When cubic vanadium aluminum carbide V3AlC (space group Pm-3m) (wavelength: 450, thickness: 10) is calculated with PBEsol, from the optical spectrum, the free-carrier plasma frequency ω_p is 3.20 eV.
We ran r²SCAN, from the optical spectrum on cubic NiSbS (nickel antimony sulfide) (space group P213) and found that its free-carrier plasma frequency ω_p is 2.47 eV.
When orthorhombic lutetium iridium silicide LuIrSi (space group Pnma) is calculated with r²SCAN, from the optical spectrum, the free-carrier plasma frequency ω_p is 2.47 eV.
We ran r²SCAN+rVV10, from the optical spectrum on Ti2AuN (space group P63/mmc) and found that its free-carrier plasma frequency ω_p is 2.99 eV.
When Th3Ru (space group C2/m) is calculated with r²SCAN, from the optical spectrum, the free-carrier plasma frequency ω_p is 3.95 eV.
When tetragonal BaAl4 intermetallic (space group I4/mmm) is calculated with r²SCAN, from the optical spectrum, the free-carrier plasma frequency ω_p is 3.94 eV.
When hexagonal InTe (indium monotelluride) (space group P63/mmc) is calculated with r²SCAN+rVV10, from the optical spectrum, the free-carrier plasma frequency ω_p is 4.85 eV.
We ran r²SCAN+rVV10, from the optical spectrum on orthorhombic lutetium sulfide LuS3 (space group Cmcm) and found that its free-carrier plasma frequency ω_p is 7.02 eV.
When tetragonal cesium palladium chloride Cs2PdCl5 (space group P4/mmm) is calculated with r²SCAN+rVV10, from the optical spectrum, the free-carrier plasma frequency ω_p is 2.16 eV.
When C14 ZrAl2 (space group P63/mmc) is calculated with r²SCAN, from the optical spectrum, the free-carrier plasma frequency ω_p is 2.26 eV.
We ran r²SCAN, from the optical spectrum on Li2Au (space group Fm-3m) and found that its free-carrier plasma frequency ω_p is 5.27 eV.
When orthorhombic CaMgAg intermetallic (space group Pnma) (wavelength: 350, thickness: 10) is calculated with PBEsol, from the optical spectrum, the free-carrier plasma frequency ω_p is 4.64 eV.
We ran r²SCAN, from the optical spectrum on KNaCu4S4 (space group P2/m) and found that its free-carrier plasma frequency ω_p is 3.00 eV.
When tetragonal KPd2Cd2 intermetallic (space group I4/mmm) (wavelength: 633, thickness: 10) is calculated with r²SCAN, from the optical spectrum, the free-carrier plasma frequency ω_p is 4.98 eV.
We ran r²SCAN+rVV10, from the optical spectrum on alpha-MoSi2 (space group I4/mmm) and found that its free-carrier plasma frequency ω_p is 2.33 eV.
We ran r²SCAN, from the optical spectrum on 1T-PdSe2 (space group P-3m1) (wavelength: 633, thickness: 10) and found that its free-carrier plasma frequency ω_p is 5.19 eV.
We ran r²SCAN+rVV10, from the optical spectrum on monoclinic C1 F4 N1 Ti4 (space group P2/m) and found that its free-carrier plasma frequency ω_p is 3.49 eV.
We ran r²SCAN, from the optical spectrum on hexagonal hafnium rhenium silicide HfReSi (space group P-62m) and found that its free-carrier plasma frequency ω_p is 2.35 eV.
We ran PBEsol, from the optical spectrum on cubic LiMgCdIn intermetallic (space group F-43m) (wavelength: 250, thickness: 10) and found that its free-carrier plasma frequency ω_p is 7.68 eV.
We ran r²SCAN+rVV10, from the optical spectrum on tetragonal Mg2PdIn2 intermetallic (space group I4/mmm) and found that its free-carrier plasma frequency ω_p is 8.07 eV.
When Cu3Al (space group I4/mmm) is calculated with r²SCAN, from the optical spectrum, the free-carrier plasma frequency ω_p is 8.73 eV.
When Tl2InTe2Se2 (space group P-4m2) is calculated with r²SCAN+rVV10, from the optical spectrum, the free-carrier plasma frequency ω_p is 4.92 eV.
We ran r²SCAN+rVV10, from the optical spectrum on orthorhombic barium gallium antimonide Ba7Ga4Sb9 (space group Pmmn) and found that its free-carrier plasma frequency ω_p is 1.72 eV.
We ran r²SCAN, from the optical spectrum on LiMg2Au (space group Fm-3m) and found that its free-carrier plasma frequency ω_p is 7.50 eV.
We ran r²SCAN+rVV10, from the optical spectrum on orthorhombic C1 F2 Lu2 Ru1 (space group Immm) and found that its free-carrier plasma frequency ω_p is 4.19 eV.
When CsCl-type PdAl is calculated with r²SCAN+rVV10, from the optical spectrum, the free-carrier plasma frequency ω_p is 8.31 eV.
When tetragonal Ti5MoAu2 intermetallic (space group P-4m2) is calculated with r²SCAN+rVV10, from the optical spectrum, the free-carrier plasma frequency ω_p is 2.99 eV.
We ran r²SCAN, from the optical spectrum on MgZn2-type CaAl2 and found that its free-carrier plasma frequency ω_p is 4.84 eV.
When cubic RaAu intermetallic (space group Pm-3m) is calculated with r²SCAN, from the optical spectrum, the free-carrier plasma frequency ω_p is 5.41 eV.
We ran r²SCAN, from the optical spectrum on trigonal Ag3 B1 H4 K2 (space group P3m1) (wavelength: 633, thickness: 10) and found that its free-carrier plasma frequency ω_p is 4.63 eV.
When cubic As1 Pd1 Se1 (space group P213) is calculated with r²SCAN+rVV10, from the optical spectrum, the free-carrier plasma frequency ω_p is 3.59 eV.
When cubic NaTl2Bi intermetallic (space group Fm-3m) (wavelength: 300, thickness: 10) is calculated with PBEsol, from the optical spectrum, the free-carrier plasma frequency ω_p is 2.10 eV.